Calculated properties

PdAuGe2 in P-3m1 by r²SCAN => reflectance (450 nm) 67 %, reflectance (550 nm) 73 %, reflectance (633 nm) 72 %, reflectance (650 nm) 72 %
Mg2Pt6B in P4/mmm by r²SCAN => reflectance (450 nm) 63 %, reflectance (550 nm) 71 %, reflectance (633 nm) 71 %, reflectance (650 nm) 71 %
YMgPd4Zn2 in R-3m by r²SCAN => reflectance (450 nm) 42 %, reflectance (550 nm) 58 %, reflectance (633 nm) 67 %, reflectance (650 nm) 68 %
Dy5NiPb3 in P63/mcm by r²SCAN => reflectance (450 nm) 52 %, reflectance (550 nm) 44 %, reflectance (633 nm) 49 %, reflectance (650 nm) 49 %
La2ScPd4Ga3 in P-4m2 by r²SCAN => reflectance (450 nm) 42 %, reflectance (550 nm) 54 %, reflectance (633 nm) 54 %, reflectance (650 nm) 54 %
Hf3VFe4 in P4/mmm by r²SCAN => reflectance (450 nm) 48 %, reflectance (550 nm) 51 %, reflectance (633 nm) 52 %, reflectance (650 nm) 53 %
PrRh3C in Pm-3m by r²SCAN => reflectance (450 nm) 51 %, reflectance (550 nm) 55 %, reflectance (633 nm) 49 %, reflectance (650 nm) 49 %
KLiSn in I4/mmm by r²SCAN => reflectance (450 nm) 36 %, reflectance (550 nm) 27 %, reflectance (633 nm) 21 %, reflectance (650 nm) 20 %
La2Pt15Au2 in R-3m by r²SCAN => reflectance (450 nm) 58 %, reflectance (550 nm) 59 %, reflectance (633 nm) 62 %, reflectance (650 nm) 63 %
Sc3Ir2Ag in P4/mmm by r²SCAN => reflectance (450 nm) 34 %, reflectance (550 nm) 47 %, reflectance (633 nm) 58 %, reflectance (650 nm) 59 %
Pt8Ga2Si in C2/m by r²SCAN => reflectance (450 nm) 54 %, reflectance (550 nm) 58 %, reflectance (633 nm) 58 %, reflectance (650 nm) 58 %
In3BiTe in P2_1/m by r²SCAN+rVV10 => reflectance (450 nm) 57 %, reflectance (550 nm) 59 %, reflectance (633 nm) 59 %, reflectance (650 nm) 60 %
Ta3Ru in Pm-3n by r²SCAN => reflectance (450 nm) 67 %, reflectance (550 nm) 64 %, reflectance (633 nm) 61 %, reflectance (650 nm) 61 %
CaCuSn in Pnma by r²SCAN => reflectance (450 nm) 53 %, reflectance (550 nm) 52 %, reflectance (633 nm) 44 %, reflectance (650 nm) 43 %
SrRh6SiSb3 in P-6m2 by r²SCAN => reflectance (450 nm) 53 %, reflectance (550 nm) 50 %, reflectance (633 nm) 51 %, reflectance (650 nm) 51 %
ScMg2Al in Cmcm by r²SCAN => reflectance (450 nm) 53 %, reflectance (550 nm) 59 %, reflectance (633 nm) 63 %, reflectance (650 nm) 64 %